Simulation summary

When Cu2BeSiSe4 (Pmn21) is calculated with DFT-r2SCAN, the rise of the highest Raman-active line for 1% of linear compression is 20.9 cm⁻¹. When Mo8B3(112) surface (P4) is calculated with DFT-r2SCAN, the surface energy is 3.06 J/m2. When Sc5SiTe5(001) surface (C2/m) is calculated with r2SCAN+rVV10, the surface energy is 0.68 J/m2. We ran DFT-r2SCAN on Be2SiO4 (P-42m) and found that its shear modulus is 116 GPa and its Young's modulus is 285 GPa. Experimentally, Be2SiO4 (phenacite, R-3) has a shear modulus of 98.9 GPa (single crystal, 298 K, isotropic average). We ran Boltzmann equation in r2SCAN on KNaSnSi3As6 (P-1) and found that its share of the lattice thermal conductivity that is tunnelling between modes in r2SCAN at 300 K is 35 % and its mean width of the phonons, as a share of their frequency, in r2SCAN at 300 K is 3.9 %. When MgIn2Te4 (I-4) (wavelength: 430, thickness: 400, diameter: 20, bias: 0.8, gap: HSE06, bands: semilocal) is calculated with HSE06, with r2SCAN's spin-orbit correction, the calculated band gap in the photodiode is 1.75 eV. When Rb7Na3Er4(IO3)F21 (R3) is calculated with r2SCAN+rVV10 (remark: 4f moments left out), the net magnetic moment is 0.00 μB/atom. When Sc5Si6 (Cmmm) is calculated with DFT-r2SCAN, the formation energy is -0.76 eV/atom. We ran r2SCAN+rVV10 on Pd4Cu3H3 (I4mm) and found that its bulk modulus is 177 GPa. We ran Boltzmann equation in PET-MAD, on a structure that the potential relaxed and DFT didn't on La2(SO4)(SeO3)2 (C2/c) (temperature: 300) and found that its mean lattice thermal conductivity at 300 K by the Boltzmann equation in a learned potential is 0.87 W/(m K), its lattice thermal conductivity in its best direction at 300 K by the Boltzmann equation in a learned potential is 1.01 W/(m K), its lattice thermal conductivity in its worst direction at 300 K by the Boltzmann equation in a learned potential is 0.65 W/(m K), its ratio of the best direction's lattice thermal conductivity to the worst's at 300 K by the Boltzmann equation in a learned potential is 1.56, its mean lattice thermal conductivity with one isotope of each element at 300 K by the Boltzmann equation in a learned potential is 0.88 W/(m K) and its mean width of the phonons, as a share of their frequency, at 300 K by the Boltzmann equation in a learned potential is 7.27 %. We ran DFT-r2SCAN on CaO2(10-1) surface (C2/c) and found that its ionization energy is 5.26 eV. We ran DFT-HSE06 on LiBa4Ir3N6 (Im-3m) and found that its calculated band gap is 2.16 eV. We ran Boltzmann equation in r2SCAN+U, with Al's mass set to 96 on AlMo(BO3)2 (R-3) (temperature: 300, mass of: Al, mass: 96.0) (remark: without scattering by spins) and found that its mean lattice thermal conductivity at 300 K by the Boltzmann equation in r2SCAN+U, with one element's mass changed is 27.56 W/(m K), its lattice thermal conductivity in its best direction at 300 K by the Boltzmann equation in r2SCAN+U, with one element's mass changed is 29.48 W/(m K), its lattice thermal conductivity in its worst direction at 300 K by the Boltzmann equation in r2SCAN+U, with one element's mass changed is 23.71 W/(m K), its ratio of the best direction's lattice thermal conductivity to the worst's at 300 K by the Boltzmann equation in r2SCAN+U, with one element's mass changed is 1.24, its mean lattice thermal conductivity with one isotope of each element at 300 K by the Boltzmann equation in r2SCAN+U, with one element's mass changed is 28.37 W/(m K) and its lattice thermal conductivity along a at 300 K by the Boltzmann equation in r2SCAN+U, with one element's mass changed is 29.48 W/(m K). We ran DFT-r2SCAN on KNaNbOF5(110) surface (Pna21) and found that its surface energy is 0.29 J/m2. When RhVO4 (C2/m) is calculated with r2SCAN+U, the volume is 12.2 Å³/atom. When YSbTe (P4/nmm) is calculated with r2SCAN+rVV10, the net magnetic moment is 0.00 μB/atom.